Simulation summary

1. OH-terminated amorphous SiO2 (4.1 OH nm⁻²), reaction O-H* + O-BH2* → (O)2BH* + H2 (later ligand exchange; following O-H* + BH3 → O-BH2* + H2; the grafted B is bonded to one O and one OH of the surface), 1.45 nm² cell: HSE06-D3(BJ)//r²SCAN+rVV10 with a ωB97M-V cluster correction (remark: not checked against measurements; one patch of a glass that a learned potential made) reaction energy (to the separated products) -0.88 eV, reaction energy (to the adsorbed products, before desorption) -0.98 eV, desorption energy of the gaseous product 0.09 eV
2. TiN in Fm-3m, (332) surface, unreconstructed, vicinal to Ti-ended (111), lowest-energy edge termination in PBEsol at midway chemical potentials, whose least coordinated atom is Ti with 3 neighbours, with 0.67 more N atoms per period than the crystal and its terraces would have: LDA on rescaled PBEsol geometries (remark: not checked against measurements) surface energy (chemical potentials midway between the pure elements' limits) 4.0 J/m2
3. HfO2(-111) (monoclinic, hydroxylated, 2.3 terminal OH + 2.3 bridging OH + 2.3 H2O per nm²), surface Hf atom (bonded to 7 O, and to F of the adsorbate; 2.4 Å below the adsorbate-free surface's top heavy atom) beside reacted F2 (split into 2 × F (on Hf)), coverage 0.76 per nm²: HSE06 ΔSCF on r²SCAN+rVV10 geometries (remark: its lab check passed, but had no case like this; its calibration, in a metal, may not carry over; other products may be lower; less sure for a transition metal in a compound) core-level Hf 4f7/2 binding energy (from the vacuum level of the adsorbate-free surface, calibrated to one measured line) 21.14 eV
4. wurtzite gallium mononitride in P6_3mc, hexagonal, P_{N}–V_{N} pair, net spin 0 μB at charge +3 and 1 μB at charge +2: DD-r²SCAN (remark: one charge is never the lowest (negative U); such values missed their lab check) vertical emission energy if radiative (electron capture at charge +3) 2.04 eV, vertical photoionization energy (hole release from charge +3) 1.65 eV
5. 2H-aluminium nitride, B_{Al}–Ga_{Al} pair, charge 0: r²SCAN (remark: such values missed their lab check) initial-state N 1s binding-energy shift from the perfect crystal (one atom 1.0 Å from the defect's centre) 0.61 eV, initial-state N 1s binding-energy shift from the perfect crystal (one atom 2.1 Å from the defect's centre) -0.01 eV, initial-state N 1s binding-energy shift from the perfect crystal (mean over 2 atoms 2.3 Å from the defect's centre) 0.38 eV, initial-state N 1s binding-energy shift from the perfect crystal (one atom 3.0 Å from the defect's centre) 0.28 eV, initial-state N 1s binding-energy shift from the perfect crystal (mean over 2 atoms 3.1 Å from the defect's centre) 0.18 eV
6. amorphous Ta2O5 between TiN(001) electrodes with 5.2 more O per nm², O atom (bonded to 1 Ti at 1.84 Å and 1 Ta at 1.92 Å with an angle of 153°; 3.5 Å from the defect's centre; 2.0 Å into the amorphous Ta2O5 from the electrode's outer plane) at interstitial H (2.4 Å into the amorphous Ta2O5 from the electrode's outer plane) in a stack: LAK ΔSCF on r²SCAN geometries (remark: atoms' shifts narrowly missed their lab check; one small model of the interface; the shift's zero is unsure by a few tenths of an eV) core-level O 1s binding-energy shift (relative to the mean line 3 to 5.5 Å from the metal in the amorphous Ta2O5 without the defect) -0.37 eV
7. the aqueous equilibrium [Hf(OH)4(H2O)2] + C9H7NO ⇌ [Hf(C9H6NO)(OH)3(H2O)] + 2 H2O, ligand, in any protonation state: 8-hydroxyquinolinate: ωB97M-V/C-PCM//B3LYP-D4 with no outer waters (remark: not checked against measurements, and ωB97M-V/SMD's mean absolute error on binding constants is 9.3 log units) log10 of the equilibrium constant at 25 °C 8.1
8. aqueous [Cr(H3SiO4)2(H2O)4]⁺ ion, octahedral, quartet, ligand bound by 2 O, protonated at O ×6; ligand, in any protonation state: silicate: ωB97M-V/SMD//B3LYP-D4 with 12 explicit outer waters total intrinsic atomic orbital charge on the outer waters 0.49 e
9. zincblende gallium monoarsenide, N_{As}–H_{i} pair, net spin 1 μB at charge 0 and 0 μB at charge -1, in a metastable form at charge 0: HSE (remark: one vibration describes it poorly; such barriers missed their lab check, and real ones can be far lower) classical capture barrier from the configuration-coordinate curves (electron capture at charge 0) 0.13 eV
10. single Pd adatom at a close-packed step on the V(110) surface: transition-state theory on PBEsol (remark: the same calculation in r2SCAN+rVV10 missed its lab check on barriers) rate per path of hopping along the step's foot (25 °C) 1.3e+06 s⁻¹, rate per path of hopping along the step's foot (100 °C) 2.3e+07 s⁻¹, rate per path of hopping along the step's foot (250 °C) 6.1e+08 s⁻¹, rate per path of hopping along the step's foot (400 °C) 3.7e+09 s⁻¹
11. a-In–Ga–Zn–O with cation ratio In:Ga:Zn = 2:1:3, O atom (bonded to 3 In and 1 Zn; to 3 In without the defect; 3.67 Å from the defect) at interstitial H (charge +1; as a hydroxyl; nearest metals Zn at 2.5 Å, Zn at 2.5 Å, Zn at 2.6 Å, In at 2.7 Å and In at 3.2 Å): HSE06 on r²SCAN geometries (remark: such values missed their lab check; a learned potential made the glass; includes a lasting rearrangement of the glass) quadrupole coupling C_Q of ¹⁷O 1.19 MHz
12. polar orthorhombic (Pca21) Hf0.5Zr0.5O2 with Ti on 12.5% of the cation sites, (111) film at +2% biaxial strain, one quasi-random Hf14Zr14Ti4O64 cell: r²SCAN (remark: not checked against measurements) lattice constant a 5.341 Å, lattice constant b 5.044 Å, lattice constant c 5.081 Å
13. amorphous ternary oxide containing gallium and zinc in a mole ratio of 5 to 1, Ga atom (bonded to 5 O; 3.52 Å from the defect) at an O vacancy holding one H (charge -1; as H on metal; the missing O was bonded to 2 Ga and 1 Zn; nearest metals Ga at 1.4 Å, Ga at 1.8 Å, Zn at 2.8 Å, Ga at 3.2 Å and Ga at 3.3 Å): HSE06 on r²SCAN geometries (remark: such values missed their lab check; a learned potential made the glass; metals trap two of the electrons) quadrupole coupling C_Q of ⁷¹Ga -14.5 MHz
14. gaseous GeF3, name: trifluorogermyl radical: binary-encounter-Bethe (BEB) theory on G0W0 levels//ωB97X-D3(BJ) (remark: this method missed its lab check) peak total electron-impact ionization cross section 6.21 Å²
15. surface reaction IrF(ads) + H(ads) → Ir(ads) + HF(ads) on Ir(100): rev-vdW-DF2 (remark: the saddle is only one stage's, and another may be higher; DFT didn't follow the whole path) Ir-F distance in the transition state (breaking bond) 2.12 Å, F-H distance in the transition state (forming bond) 1.25 Å, magnitude of the transition state's imaginary frequency (rigid slab) 995 cm-1, net Bader charge on the adsorbate in the transition state -0.02 e, zero-point correction to the forward barrier -0.06 eV
16. HfZrO4 in Cmmm, Sr on Hf's site: DD-RSH-CAM highest stable charge 1 e, lowest stable charge -2 e